DFT results

Formula, Symmetry, System, Method, Remark, Result
WSeS, P-6m2, "Ho_W, Wyckoff site 1a, (x, y, z) = (0, 0, 0), atomic chemical potentials minimizing the defect formation energy", r2SCAN+rVV10 with HSE06 band edges, further charges may be stable, formation energy with Fermi level at valence band top (charge 0) 3.47 eV; formation energy with Fermi level at valence band top (charge -1) 3.56 eV
Ru2Ge3, P-4c2, "(102) face, terminated by a half layer of Ge, with Ge and Ge beneath", DFT-r2SCAN, -, work function 4.57 eV
Ge(SO3)2, P21/c, Ga on Ge's site, r2SCAN with HSE06 band edges, further charges may be stable, transition level above valence band (0/-1) 2.16 eV; transition level below conduction band (0/-1) 2.91 eV
Cr2(SO4)3, R-3, "(10-14) face, O-terminated, with CrO2 beneath", r2SCAN+U, -, outer atoms move out from slab middle (O) 0.04 Å
TiTa2O6, P4_2/mnm, -, DFT-r2SCAN, -, "sizes of spin moments (with spin-orbit coupling, Ti) 0.89 μB"
AgScP2S6, P-31c, "(0001) face, terminated by 3 S, with P beneath", r2SCAN+rVV10, -, outer atoms move out from slab middle (S) 0.02 Å
BaInNbO5, C2/c, "(100) face, O-terminated, with O and BaInNbO beneath", DFT-r2SCAN, -, surface energy 0.72 J/m2
Cu2SiTe3, Cc, "Mn_Cu, site at 0.01 0.25 0.5, multiplicity 4, Wyckoff letter a", r2SCAN+rVV10 with HSE06 band edges, -, transition level above valence band (+1/0) 0.75 eV; transition level below conduction band (+1/0) 0.12 eV
CdSnSbP, Cc, "P_Sb, at the defect's most favorable μ limit", r2SCAN+rVV10 with HSE06 band edges, -, formation energy with Fermi level at valence band top (charge 0) 0.13 eV; formation energy with Fermi level at valence band top (charge -1) 1.48 eV
ZrNbO4, C2/m, "(001) face, O-terminated, with NbO2 beneath", DFT-r2SCAN, -, work function 2.41 eV
β-Si3N4, P63/m, B on Si's site next to Ge on Si's site, PBE0, -, binding energy (positive if they attract) (B_Si(0) + Ge_Si(0) → B_Si–Ge_Si(0)) 0.16 eV; binding energy (positive if they attract) (B_Si(-1) + Ge_Si(0) → B_Si–Ge_Si(-1)) 0.12 eV
RuSiP3O11, R-3c, "v_Si×, Si-rich conditions", DFT-r2SCAN, -, unrelaxed formation energy 14.08 eV; change of net moment 2.1 μB
LiH, Fm-3m, "H vacancy, in the growth that favours it most", r2SCAN with HSE06 band edges, -, formation energy with Fermi level at valence band top (charge +1) -2.21 eV; formation energy with Fermi level at valence band top (charge 0) 0.61 eV; formation energy with Fermi level at valence band top (charge -1) 4.66 eV
ZnO, -, Li_Zn–Sn_Zn, DFT-r2SCAN, Li_Zn probably holds its hole too weakly here, binding energy (positive if they attract) (Li_Zn(-1) + Sn_Zn(+2) → Li_Zn–Sn_Zn(+1)) 1.04 eV
Tb2SiCl2, P-3m1, Si vacancy, r2SCAN+rVV10 with HSE06 band edges, further charges may be stable; 4f levels left out, transition level above valence band (+2/+1) 0.15 eV; transition level below conduction band (+2/+1) 0.03 eV; transition level above valence band (+1/0) 0.18 eV; transition level below conduction band (+1/0) 0.01 eV
Ag2VO2(AsO4), P-1, "(001) face, terminated by a half layer of O, with Ag beneath", DFT-r2SCAN, -, outer atoms move out from slab middle (O) 0.24 Å
BiScSe3, P2_1/m, "(10-2) face, Se-terminated, with Se and Sc beneath", r2SCAN+rVV10, -, outer atoms move out from slab middle (Se) 0.01 Å
BaCaGa4O8, Imm2, "v_Ga, at the defect's most favorable μ limit", r2SCAN with HSE06 band edges, -, formation energy with Fermi level at valence band top (charge -3) 13.49 eV
Aurivillius-phase SrBi2Nb2O9, Cmc2_1, "N_O, at (0.08, 0.48, 0.2) on the 8b Wyckoff position", r2SCAN with HSE06 band edges, further charges may be stable, zero phonon line (electron capture at charge 0) 2.40 eV; relaxation energy (electron capture at charge 0) 1.02 eV; mean phonon energy (electron capture at charge 0) 61 meV; lower bound on the Huang Rhys factor (electron capture at charge 0) 16.8; classical barrier to nonradiative capture (electron capture at charge 0) 0.47 eV; emission peak if radiative (electron capture at charge 0) 1.38 eV
CsNiCl3, P63/mmc, "(11-20) surface, ending in half a plane of CsNiCl over Cl, from the bulk band edges", DFT-HSE06, -, electron affinity 2.21 eV
La4RuAu3, Pm, "(100) face, terminated by a half layer of LaAu, with Au beneath", DFT-r2SCAN, -, work function 2.83 eV
Ca3Pt7Al2, R-3m, "(10-11) face, Ca-terminated, with Pt beneath and, on the other side, Pt-terminated, with Ca beneath", DFT-r2SCAN, -, mean surface energy 1.48 J/m²; mean tensile surface stress averaged over directions 1.2 N/m
Sr2Ta2O7, Cmcm, "(100) face, Sr2Ta2O7-terminated, with Sr2Ta2O7 beneath", DFT-r2SCAN, -, filled surface states above valence top 0.76 eV; empty surface states below conduction bottom 0.79 eV; tensile surface stress averaged over directions 1.5 N/m
CuBC4N4, P-43m, "(110) face, N-terminated, with C beneath", DFT-r2SCAN, -, surface energy 0.29 J/m2